When GaIn$_7$GeP$_7$ [#1] (closely spaced impurity pair) is calculated with HSE06 hybrid DFT (remark: doubtful: it includes the strain energy of another functional's geometry), the interaction energy of the pair (negative for attraction) is -0.513 eV.
We ran GGA-PBEsol on Cu$_2$Pd$_4$AlMg$_9$ [#1] (dopants far apart) (remark: doubtful: the reference from which the result counts may be unsound) and found that its interaction energy of the pair (negative for attraction) is 0.088 eV.
When W9Mo2Si16 [P1] (far pair) is calculated with GGA-PBEsol (remark: doubtful), the interaction energy of the pair (negative for attraction) is -0.645 eV.
We ran HSE06 hybrid DFT on PbCa$_{10}$Sb$_5$ [#38] (dopants far apart) (remark: doubtful: it includes the strain energy of another functional's geometry) and found that its interaction energy of the pair (negative for attraction) is 0.004 eV.
When Zn$_6$Hg$_2$Se$_5$STe$_2$ [#1] (dopants far apart) is calculated with TM (remark: doubtful: it includes the strain energy of another functional's geometry), the interaction energy of the pair (negative for attraction) is -0.109 eV.
When WSi$_5$C$_5$N [#1] (pair in the middle configuration) is calculated with HSE06 hybrid DFT (remark: doubtful: it includes the strain energy of another functional's geometry), the interaction energy of the pair (negative for attraction) is -0.051 eV.
When Ru$_9$Sc$_{18}$Mg$_{25}$Ca$_2$ [#65] (pair in the middle configuration) is calculated with optPBE-vdW (remark: doubtful: it includes the strain energy of another functional's geometry), the interaction energy of the pair (negative for attraction) is -0.129 eV.
We ran HSE06 hybrid DFT on Mo$_{10}$Nb$_5$Zr [#74] (pair in the middle configuration) (remark: doubtful: it includes the strain energy of another functional's geometry) and found that its interaction energy of the pair (negative for attraction) is 0.029 eV.